Calculated properties

Hf4GaGe7 in I-4m2; r²SCAN; electrons per atom (filled shells, Hf 5d): 3.3; band centre from the Fermi level (filled shells, Hf 5d): -2.99 eV; electrons per atom (filled shells, Ga 4s): 1.1; band centre from the Fermi level (filled shells, Ga 4s): -6.69 eV; electrons per atom (filled shells, Ga 4p): 2.1; band centre from the Fermi level (filled shells, Ga 4p): -4.06 eV
NiGaTeO6 in P-31c; r2SCAN+U; shear modulus: 76.5 GPa; Young's modulus: 197 GPa; Poisson ratio: 0.29; density: 6.09 g/cm³; hydrostatic bulk modulus: 148 GPa; universal anisotropy index: 0.21
RaGdB12 in P4/mmm; r²SCAN; mean Bader basin volume (Ra): 23.4 Å³; mean Bader basin volume (Gd): 17.3 Å³; mean Bader basin volume (B): 9.0 Å³
Sb2P4O13 in C2/c; r2SCAN+rVV10; electron mass (at 2° from c): 0.88 m_e; electron mass (along b): 1.7 m_e; electron mass (at 2° from the normal to the bc plane): 13 m_e
HfTi2NiPd3As4 in Pm; r²SCAN; elastic constant (C46): 1.0 GPa
CmSeBr in P21/c; r2SCAN+rVV10; volume: 29.4 Å³/atom
Rh3Pt5 in P4/mmm; r²SCAN; reflectance (450 nm): 73 %; reflectance (550 nm): 77 %; reflectance (633 nm): 78 %; reflectance (650 nm): 78 %
ZnInGaTe3S in P1; r2SCAN+rVV10 shifted to the HSE06 gap; calculated onset above band gap: 0.13 eV; onset of direct absorption at 10 per μm: 2.67 eV; direct absorption at 589 nm: 1.8 per μm; efficiency of an ideal solar cell 0.5 μm thick by direct absorption: 20.7 %
LaCu2Al in P63/mmc; r²SCAN; interband ε2 (0.5 eV): 74; interband ε2 (0.75 eV): 46; interband ε2 (1 eV): 33; interband ε2 (1.25 eV): 27; interband ε2 (1.5 eV): 24; interband ε2 (2 eV): 12
EuNpP2 in R-3m; r²SCAN; states at the Fermi level per eV per atom of its element (Eu 5d): 0.17; states at the Fermi level per eV per atom of its element (Eu 4f): 3.68; states at the Fermi level per eV per atom of its element (Np 6d): 0.16; states at the Fermi level per eV per atom of its element (Np 5f): 0.61; states at the Fermi level per eV per atom of its element (P 3p): 0.11
FePd15Cu4 in P4/mmm; r²SCAN; mean Bader basin volume (Fe): 10.5 Å³; mean Bader basin volume (Pd): 15.2 Å³; mean Bader basin volume (Cu): 11.2 Å³
YZrRh in Pnma; r²SCAN; colour CIELAB (L*): 73; colour CIELAB (a*): 6; colour CIELAB (b*): -2; colour CIELAB (C*): 6